Calculated properties

Crystal	Space group	Case	Theory	Result
KTeOF₃	P4₂/n, no. 86	-	r2SCAN shifted to the HSE06 gap	RI (long-wavelength limit) 1.65; high-frequency dielectric constant ε∞ 2.71; index of refraction at 589 nm 1.67; long-wavelength refractive-index anisotropy 0.009; birefringence at 589 nm 0.010; Abbe value 39
AmCr₂NaO₈	I-4m2, no. 119	-	r2SCAN shifted to the HSE06 gap	refractive index at 589 nm (E ⊥ c) 2.28; refractive index along the c axis at 589 nm 2.41
Zn₃Mg₃La₂Ge₃	P-62m, no. 189	-	DFT (r2SCAN)	ρλ along the worst axis 178 ×10⁻¹⁶ Ω m²
CrCoKSe₃	P2₁/m, no. 11	-	DFT (r2SCAN)	energy above hull (E_hull) 4 meV/atom; atomization energy per atom 3.63 eV per atom; density ρ 4.43 g/cc
Zr5Al3	I4/mcm	-	DFT (r2SCAN)	number of electrons in occupied 4d states per Zr atom 3.1; occupied Zr 4d band center relative to the Fermi level -1.46 eV; number of electrons in occupied 3p states per Al atom 2.4; occupied Al 3p band center relative to the Fermi level -1.96 eV
Pb₂Mg₂Rb₃Cs	Pm, no. 6	-	DFT (r2SCAN)	number of electrons in occupied 6p states per Pb atom 4.0; centre of gravity of the occupied Pb 6p states with respect to the top of the valence band -0.75 eV
PdCoCaSi₂	I-4m2, no. 119	-	DFT (r2SCAN)	volume scaling exponent of the magnetic moment 1.88; hydrostatic bulk modulus 109 GPa
SnAu₂BaSi	P4/nmm, no. 129	tin-119 Mössbauer spectra	DFT (r2SCAN)	isomeric shift of Sn referred to CaSnO₃ or SnO₂ 2.29 mm/s; tin quadrupole splitting Δ 1.09 mm/s; electric field gradient Vzz at Sn -13.1 ×10²¹ V/m²; asymmetry parameter η of the Sn EFG tensor 0.00